Simulation summary

According to LC-ωPBE-D3(BJ)/SMD//B3LYP-D4, F⁻ attack on a VO(OH)2-OVO(OH)2 cluster representing V2O5 with V–O bond rupture in aqueous medium (3 extra explicit H2O, [etchant] = 1 M, incoming ligand coordinates to the metal first) (remark: this method missed its lab check; includes the metal's uptake of water; the metal may hold too few waters; forms with a further bridge, which can be much lower, were left out) has a Gibbs energy of the intermediate relative to the separated reactants (with the bond whole and a new group other than water on the metal, 25 °C) of -16.9 kJ/mol and a Gibbs energy of the product complex relative to the separated reactants (25 °C) of 7.5 kJ/mol.

According to optB88-vdW//rev-vdW-DF2, cyclo[C(CH2CH3)CH2CH2CH2CH](ads) on NiAl(100), Al-terminated (remark: the same calculation in rev-vdW-DF2 missed its lab check) has an adsorption energy (negative if bound) of -1.80 eV and a formation energy (against CH4(g) and H2(g)) of 4.08 eV.

According to r²SCAN, silicon at the indium position in CuAu-type In0.5Ga0.5As (In and Ga in alternate (001) planes (the real alloy is mostly random), charge +1, D2d symmetry, local vibrational mode: the 2nd highest of 2, 2-fold degenerate) has a share of the mode's kinetic energy (on the defect's Si) of 0.82, a share of the mode's kinetic energy (on an As 2.42 Å from the defect's Si, the highest in share of 4 such) of 0.04, a share of the mode's kinetic energy (on an As 2.42 Å from the defect's Si, the 2nd highest in share of 4 such) of 0.04, a share of the mode's kinetic energy (on an As 2.42 Å from the defect's Si, the 3rd highest in share of 4 such) of 0.04 and a share of the mode's kinetic energy (on an As 2.42 Å from the defect's Si, the 4th highest in share of 4 such) of 0.04.

According to harmonic transition-state theory on rev-vdW-DF2, CH3CH2OH* → CH2CH2OH* + H* on Ru(0001) precovered with 5.9 CH3/nm² (supercell area of 1.02 nm²) (remark: this method missed its lab check on clean surfaces' barriers) has a log10 of the forward rate constant in s⁻¹ (200 °C) of 4.7, a log10 of the forward rate constant in s⁻¹ (300 °C) of 5.9, a log10 of the forward rate constant in s⁻¹ (400 °C) of 6.8, a log10 of the backward rate constant in s⁻¹ (300 °C, per site at unit coverages) of 4.9 and a log10 of the reaction probability per collision from the gas (300 °C, if the layer doesn't block it) of -6.9.

At the r2SCAN+rVV10//rev-vdW-DF2 level, the reaction Ni(dmap)2* → Ni(CH3N(CH3)CHCH(CH3)O)(dmap)* + H* on Ni/Si-terminated NiSi(111) precovered with 3.9 I per nm² (1.54 nm² cell, dmap: 1-dimethylamino-2-propoxide) (remark: the same calculation in rev-vdW-DF2 missed its lab check on clean surfaces' barriers; the barrier may be far too high, as the path may not begin at the reactant's lowest pose; the layer rearranges into a higher form than its reference, and a lower one may exist; the clean surface was searched harder than the layer) shows an energy of the transition state less that on the clean surface, both relative to the gas of 1.10 eV.

According to rev-vdW-DF2, the band of the O-H stretch of hydrogen-bonded OH bonded to Hf and Si (one mode per cell) at the reacting site before the step O-H* + O-Hf(OH)3* → (O)2Hf(OH)2* + H2O (earlier: HfCl4 binds at O-H and loses Cl as HCl, then H2O replaces the grafted group's Cl with OH, releasing HCl (three times)) on amorphous SiO2 with 4.1 OH per nm² (1.5 nm² cell) (remark: not checked against measurements; one small patch, and a learned potential made the glass) has an infrared intensity (per cell, field normal to the surface) of 97 km/mol.

At the rev-vdW-DF2//r2SCAN+rVV10 level, HfCp(NMe2)3 adsorbed on Si(111), with one Cl on each top Si atom (coverage 0.87 per nm², intact) (remark: not checked against measurements; the gap nearly closes, so it's sensitive to the cell and method) shows an adsorption energy (negative if bound) of -0.55 eV.

According to HSE06 on r2SCAN geometries, an O atom (bonded to 2 In and 1 Zn; 3.57 Å from the defect) at an O vacancy (charge 0; the missing O was bonded to 3 In and 1 Zn; nearest metals In at 1.8 Å, In at 2.0 Å, Zn at 2.5 Å, In at 2.7 Å and In at 3.5 Å) in amorphous In-Zn mixed oxide with a molar In-to-Zn ratio of 1:3 (remark: such values missed their lab check; a learned potential made the glass; it may ionize in a larger cell) has a quadrupole coupling C_Q of ¹⁷O of 5.15 MHz.